Computed values

Al3P2As [P3m1] / PBE0@PBE / calculated band gap 2.7 eV
Ba2Zr2Pt3O8 [I4/mmm] / DFT-PBE / calculated band gap 0.0 eV